We ran DFT-r2SCAN on orthorhombic HfGeO4 (Cmmm) (remark: doubtful: it includes the strain energy of another functional's geometry) and found that its heat of formation is -2.80 eV atom⁻¹.

When monoclinic TaNbP2 (Pc) is calculated with DFT-PBEsol, the a is 4.688 Å, the lattice parameter b is 4.688 Å, the cell length c is 6.111 Å, the mass per unit volume is 8.991 g/cm3, the average nearest-neighbor distance ⟨d_NN⟩ is 2.513 Å and the ∠(a, c) of the conventional cell is 112.6 °.

When GaVC2 (Cm) (+4.5% biaxial strain in the (001) plane) is calculated with DFT-r2SCAN (remark: doubtful: the gap is so narrow that the bands may be inverted), the effective mass of electrons is 1.65 mₑ.

We ran GLLB-SC on orthorhombic Ge2N2O (Imm2) and found that its hole eff. mass (directional harmonic avg.) is 1.725 mₑ.